Calculated properties

We ran HSE06-D3(BJ)//r2SCAN+rVV10 with a ωB97M-V cluster correction on the etch step (*O)SiF3 + H2O(g) → *OH + SiF3(OH)(g) (H2O breaking the last Si-O back bond; once the site has reacted with 2 HF) on α-quartz SiO₂(101̄0) with a vicinal silanol density of 7.6 nm⁻² (1.31 nm² supercell) (remark: not checked against measurements) and found that its adsorption energy before reaction (negative if bound) is -0.68 eV, its reaction energy (from the separated reactants to the separated products) is 0.15 eV, its reaction energy (from the separated reactants to the adsorbed products, before desorption) is -0.63 eV and its desorption energy of the gaseous product is 0.78 eV.
When the band of the bend of OH bonded to two Al (the highest in wavenumber of 4 such; one mode per cell) at the reacting site after the step O-H* + Si(nPr)Cl3 → O-Si(nPr)Cl2* + HCl on hydroxylated α-Al2O3(0001), with 15.3 bridging OH per nm² (1.4 nm² cell) is calculated with PBEsol (remark: not checked against measurements; the product may have lower forms; rough, from few k-points), the infrared intensity (per cell, summed over both in-plane directions) is 440 km/mol.
When bromine trapped by the titanium vacancy in TiSi (space group Pnma) is calculated with PBEsol on rescaled r2SCAN geometries (remark: not checked against measurements; the lowest interstitial has a host atom off its site, which may take a high barrier to reach; in the undisturbed crystal it would dissolve less, bind to vacancies more strongly and perhaps move faster; the small cell strains the interstitial, raising its energy), the log10 of the vacancies per host atom needed to trap half of the Br (100 °C) is -64.2, the log10 of the vacancies per host atom needed to trap half of the Br (400 °C) is -35.6 and the log10 of the vacancies per host atom needed to trap half of the Br (800 °C) is -22.3.
We ran r2SCAN ΔSCF on an O atom (neighbours Zn at 1.94 Å (which has 4 O), Zn at 1.95 Å (3 O), Zn at 2.02 Å (4 O), Zn at 2.11 Å (4 O); 3.54 Å from the defect) at an O vacancy holding one H (charge -1; as H on metal; the missing O was bonded to 1 In and 3 Zn; nearest metals Zn at 1.9 Å, Zn at 2.0 Å, Zn at 2.1 Å, In at 2.6 Å and Zn at 3.1 Å) in a-In-Zn-O (cation ratio In:Zn = 1:5) (remark: not checked against measurements; a learned potential made the glass; metals trap two of the electrons, and in HSE06 such forms are almost never as stable as charge +1; without the cell's charged background, about 0.2 eV higher per unit of positive charge) and found that its core-level O 1s binding-energy shift (relative to its element's mean in the defect-free film) is -0.30 eV.
When the band of the Si-Cl stretch of Cl bonded to Si (one mode per cell) at the reacting site before the step Cl* + H* → HCl(g) (with one atom from each of two neighbouring top atoms that aren't dimerised (SiH-Cl and GeH-H); each site atom also has an outer H) on otherwise H-terminated Si(001)-2×1 (2.4 nm² supercell) is calculated with r2SCAN+rVV10, the mean length of the stretching bonds is 2.072 Å and the Cartesian force constant between the bond's two atoms (along the bond) is 13.7 eV/Å².
We ran r2SCAN+rVV10 with PBEsol's Born charges and ε∞ on (In, H) co-doped rutile TiO₂ (1 Ti-site In and 1 interstitial H in 16 f.u.) (configuration: lowest energy found, geometry: stress-free, space group: P1, axes: ideal rutile with a ≤ b, single domain, 0 K, fixed strain) (remark: this method missed its lab check; the rutile cell can't hold a distortion that may lower it; the cell is polar, so this may be a frozen ferroelectric's response; undoped rutile TiO2 comes out much too soft) and found that its mean static permittivity is 208, its static permittivity along a is 145, its static permittivity along b is 163 and its static permittivity along c is 317.
When [Ru(C₂H₈N₂)(OH)(H₂O)₃]+ in water (octahedral, singlet, ligand bound by 2 amine N; ligand, in any protonation state: ethylenediamine) is calculated with B3LYP-D4/C-PCM with no outer waters, the bond length from Ru to the ligand's amine N is 2.099 Å, the bond length from Ru to hydroxide is 2.079 Å, the shortest bond length from Ru to water is 2.210 Å and the longest bond length from Ru to water is 2.221 Å.
We ran r2SCAN on an indium-for-gallium substitution neighboring a zinc-for-gallium substitution in GaN (charge -1, atom: In with 4 N at 2.08 to 2.12 Å, part of the defect) and found that its Bader charge of In (ground state) is 1.54 e.
When gaseous Mn(CO)(N2) (name: carbonyl(dinitrogen)manganese) is calculated with ωB97M-V//ωB97X-D3(BJ) (remark: not checked against measurements; a ground state's spin is unsure; spin-contaminated), the adiabatic electron affinity is 0.82 eV.
When an O atom (neighbours Ga at 1.82 Å (which has 4 O), Zn at 2.01 Å (3 O), Zn at 2.07 Å (4 O), Ga at 2.10 Å (5 O); 2.61 Å from the defect) at an O vacancy with one H 2.2 Å away (charge -1; as H on metal; the missing O was bonded to 1 Ga and 3 Zn; the metals nearest to the vacant site are Zn at 1.5 Å, Zn at 1.9 Å, Zn at 2.1 Å, Ga at 2.3 Å and Ga at 3.4 Å) in a-Ga-Zn-O (cation ratio Ga:Zn = 1:1) is calculated with HSE06 on r2SCAN geometries (remark: such values missed their lab check; a learned potential made the glass; the structure isn't a minimum in HSE06; metals trap two of the electrons), the quadrupole coupling C_Q of ¹⁷O is -3.92 MHz and the field-gradient asymmetry η is 0.06.
We ran r2SCAN+rVV10 on the reaction Cu* + Br* + PMe3(g) → Cu vacancy + CuBr(PMe3)(g) at a top Cu atom (originally bonded to 3 Br) on CuBr(110) (surface unit cell of 1.78 nm²) (remark: not checked against measurements; the whole slab distorted, so it may not be the real surface) and found that its overall reaction energy per atom removed is 0.30 eV.
We ran r2SCAN on r2SCAN+rVV10 geometries on one H2 molecule in Y₂O₃ (amorphous) (at one cell's bottleneck, in a ring of 5 Y and 5 O atoms, centred 1.3 Å from the nearest atom of the undisturbed glass, closest contact H to O 1.81 Å) (remark: not checked against measurements; a learned potential made the glass; bonds of the glass change; for the intact gas, which may also react with the glass) and found that its barrier to permeation (highest point of the easiest path through the glass, relative to the free gas) is 1.65 eV and its barrier to diffusion (highest point of the easiest path through the glass, relative to the lowest site) is 1.59 eV.
We ran transition-state theory on HSE06//r2SCAN+rVV10 on an isolated phosphorus adatom supported on monolayer hexagonal BN (remark: the same calculation in r2SCAN+rVV10 missed its lab check on barriers; functionals disagree on its spin; the prefactor is assumed, and may be tenfold off; only a scale, as the barrier is under 3 kT) and found that its rate per path of hopping in the easiest direction (25 °C) is 5.5e+12 s⁻¹, its rate per path of hopping in the easiest direction (100 °C) is 7.1e+12 s⁻¹, its rate per path of hopping in the easiest direction (250 °C) is 1e+13 s⁻¹ and its rate per path of hopping in the easiest direction (400 °C) is 1.3e+13 s⁻¹.
When a C atom (bonded to 3 H and C) of intact adsorbed EtOH on bare, unpassivated amorphous HfO₂ (0.84 nm⁻² coverage) is calculated with r2SCAN ΔSCF on r2SCAN+rVV10 geometries (remark: its lab check passed, but had no case like this; one small patch, and a learned potential made the glass; at best metastable, as a reacted form is lower), the core-level C 1s binding energy (from the vacuum level of the adsorbate-free surface, calibrated to one measured line) is 290.60 eV.
When a Cl atom (bonded to Ti of the surface) of reacted SiH3Cl (split into SiH3 (on Si and Ti) and Cl (on Ti)) on bare TiSi₂ (001) substrate (C54 phase) (0.64 nm⁻² coverage) is calculated with r2SCAN ΔSCF on r2SCAN+rVV10 geometries (remark: its lab check passed, but had no case like this; the thin slab distorts; the surface is metastable, as it has a lower form; other products may be lower), the core-level Cl 2p3/2 binding energy (from the Fermi level, calibrated to one measured line) is 198.01 eV.
We ran r2SCAN on an O atom (bonded to 4 Ga; 2.98 Å from the defect) at interstitial H (charge -1; as H on metal; nearest metals Ga at 1.5 Å, Ga at 2.6 Å, Ga at 2.6 Å, Ga at 2.7 Å and Ga at 3.4 Å) in amorphous Ga2O3 (remark: such values missed their lab check; a learned potential made the glass; usually not the lowest form at this charge) and found that its quadrupole coupling C_Q of ¹⁷O is -2.37 MHz and its field-gradient asymmetry η is 0.19.
When 4H-SiC(0001̄) terminated by one H per top-layer C atom, after adsorption of 6.1 H nm⁻² (surface unit cell of 0.98 nm²) is calculated with rev-vdW-DF2//r2SCAN+rVV10 (remark: a rebuilt layer, which a real surface needn't reach; on the hexagonally stacked one of this polytype's two terraces; r2SCAN+rVV10 missed its lab check on level shifts), the shift of the vacuum level from the unmodified surface (against the potential deep in the slab) is 0.38 eV.
We ran r2SCAN+rVV10 on the reaction Se-Se + H2S → Se-SH + H-Se of one molecule with one Se-Se bond in GeSe₂ (amorphous) (bond length 2.35 Å at one typical site, Se under attack bonded to 1 Se and 1 Ge, leaving Se to 1 Se and 1 Ge, inclined 94° to the bond) (remark: a learned potential made the glass; the highest of 2 saddles; leaves out any barrier to the bond's final parting; a higher saddle may lie on the way) and found that its zero-point correction to the transition-state energy (relative to the free gas and the empty glass) is -0.02 eV.
When SiH₃ on Si-precovered (13.7 nm⁻²), Si-terminated NbSi₂(101̄2) (1.53 nm² surface supercell) is calculated with RPBE//rev-vdW-DF2 (remark: the same calculation in rev-vdW-DF2 missed its lab check on clean surfaces; the layer has a lower arrangement that the search missed), the formation energy (against SiH4(g) and H2(g)) is -0.37 eV and the change in adsorption energy from the clean surface (positive if weaker) is 0.04 eV.
When WS₂ (2H polytype, P63/mmc) containing 7.7×10²⁰ Mo atoms per cm³ on 4.17% of its W lattice sites (layered bulk, ordered array of neutral dopants, undoped r2SCAN+rVV10 cell) is calculated with r2SCAN+rVV10 (remark: not checked against measurements), the mean linear lattice strain if the cell were freed is 0.000 %, the lattice strain along c if the cell were freed is -0.014 %, the lattice strain perpendicular to c if the cell were freed is 0.007 %, the linear lattice strain per dopant density is 0.00 Å³ and the calculated change in the band gap from the dopants' lattice strain alone is -0.001 eV.
When Y-doped m-HfO₂ (P21/c), 6.25 cat% Y, with 1.56% compensating O vacancies (epitaxial constraint: polar phase (001), biaxial strain 0%, orientation of lowest energy for this phase, 1 SQS, Hf₃₀Y₂O₆₃) is calculated with r2SCAN+rVV10 (remark: not checked against measurements), the calculated band gap (counting any defect levels) is 4.0 eV.
When the band of the scissor of NH2 bonded to Si (one mode per cell) at the reacting site after the step N-MoCl4* + NH3 → N-MoCl3(NH2)* + HCl (earlier: MoCl5 binds at N-H and loses Cl as HCl; one surface proton had also moved) on β-Si3N4(0001) with 6.0 NH2 and 6.0 NH per nm² (1.5 nm² cell) is calculated with PBEsol (remark: not checked against measurements; the product may have lower forms), the infrared intensity (per cell, field normal to the surface) is 18 km/mol.
We ran rev-vdW-DF2 on NiCp(NO) adsorbed on Al/Ni-terminated NiAl(110) precovered with 6.4 CH3 per nm² (0.94 nm² cell) and found that its net Bader charge on the adsorbate is -1.68 e, its work function change on adsorption is 0.18 eV and its highest harmonic wavenumber of the adsorbate is 3160 cm-1.
We ran r2SCAN on a phosphorus self-interstitial in GaP (N↑ − N↓ equivalent to 0 μB at q = +1 and 1 μB at q = 0, higher-lying local minimum at q = 0) (remark: such energies were too low in their lab check) and found that its vertical emission energy if radiative (electron capture at charge +1) is 0.27 eV, its vertical photoionization energy (electron release from charge 0) is 1.07 eV, its vertical emission energy if radiative (hole capture at charge 0) is 0.78 eV and its vertical photoionization energy (hole release from charge +1) is 1.58 eV.
We ran r2SCAN on HSE06 geometries on a rhodium-for-magnesium substitution in MgO (charge +2, spin 1/2, about D4h symmetry, nucleus: Rh with 6 O at 1.99 to 2.04 Å, part of the defect and with the most spin) and found that its net spin on the atom (in its Voronoi cell) is 0.659 electrons.
When the reaction Ir(EtCp)(cod)* + O* → Ir(EtCp)* + cyclo[CH(O)CH2CH2CHCHCH2CH2CH]* on Ir(211) (cod: 1,5-cyclooctadiene) is calculated with optB88-vdW//rev-vdW-DF2 (remark: the same calculation in rev-vdW-DF2 missed its lab check; an adsorbate's ring lies on the surface, and has nearly left its metal; the barrier may be far too high, as the path may not begin at the reactant's lowest pose; only an estimate, as no saddle converged), the activation barrier from the separately adsorbed reactants is 2.60 eV.
We ran harmonic transition-state theory on optB88-vdW//rev-vdW-DF2 on bond cleavage in CH₃NC(CH₃)NCH₂* yielding CH₃NC(CH₃)N* and CH₂* on the Sc/Si-terminated (010) facet of ScSi (axes chosen so that c < a < b) (remark: the same calculation in rev-vdW-DF2 missed its lab check on barriers) and found that its log10 of the forward rate constant in s⁻¹ (200 °C) is 1.4, its log10 of the forward rate constant in s⁻¹ (300 °C) is 3.6, its log10 of the forward rate constant in s⁻¹ (400 °C) is 5.1, its log10 of the backward rate constant in s⁻¹ (300 °C, per site at unit coverages) is 0.5 and its log10 of the reaction probability per collision from the gas (300 °C) is 0.0.
We ran r2SCAN+rVV10 on a single Rh atom adsorbed on Ag(100) (remark: this method missed its lab check on metal adatoms) and found that its adsorption energy from the free atom (negative if bound) is -3.263 eV.
When polar o-HfO₂ co-doped on the cation sublattice with La (6.25%) and Nb (6.25%) ((001)-oriented film at +2% epitaxial strain, biaxial, one Hf₂₈La₂Nb₂O₆₄ special quasirandom structure, uniform switching through the Pbcm phase, oxygen ions passing through the cation planes) is calculated with LDA (remark: the same calculation in r2SCAN+rVV10 missed its lab check; real films switch at far lower fields), the intrinsic coercive field from the path's steepest slope (forward) is 16.3 MV/cm and the intrinsic coercive field from the path's steepest slope (backward) is 16.3 MV/cm.
When an ordered monolayer of the alcohol C8H18O (R-OH → RO* + ½ H2, R = octyl) on bare Ni(111) is calculated with BEEF-vdW on rev-vdW-DF2 geometries (remark: not checked against measurements; a small difference, which magnifies errors), the reaction energy per added molecule (on going from 3.85 to 4.81 per nm², negative if favourable) is -0.7 eV and the reaction energy per added molecule (on going from 4.81 to 5.50 per nm², negative if favourable) is 1.0 eV.
When defect complex of an oxygen vacancy and an added hydrogen atom near the a-HfO₂/a-SiO₂ heterointerface (5.5 Å deep in a-SiO₂, measured from interface 1) is calculated with HSE06 (remark: one site in one model; the passivant doesn't stay bonded at the defect; this method missed its lab check), the transition level above valence band of amorphous HfO2 (+3/+1) is 0.71 eV.
When the gas-phase protolysis RhH(CO)4 + CH3SH → Rh(CH3S)(CO)4 + H2 is calculated with ωB97M-V on a saddle from the learned potential OrbMol-v2 (remark: not checked against measurements; DFT didn't confirm this saddle), the transition-state electronic energy relative to the separated reactants (singlet path) is 273.8 kJ/mol.